compound	case	functional	remark	ETS − E(gas-phase reactant) [eV]
cleavage of HCN* into CH* and N* on Ru(0001) with 9.8 CH per nm² preadsorbed	in-plane cell area 1.02 nm²	RPBE//rev-vdW-DF2	any barrier to entering the layer is left out	0.34
elementary step MoF6* → MoF5* + F* on NH-covered Mo(110) with 10.7 preadsorbed NH per nm²	in-plane cell area 1.12 nm²	optB88-vdW//rev-vdW-DF2	the same calculation in rev-vdW-DF2 missed its lab check on clean surfaces' barriers; any barrier to entering the layer is left out; DFT didn't follow the whole path	-1.91